RbAgSe₄ in P2₁2₁2₁, orthorhombic was studied in r2SCAN+rVV10, where its minimum r2SCAN+vdW frequency of the Γ-point optical and cell-doubling zone-boundary phonons equals 16 cm^-1.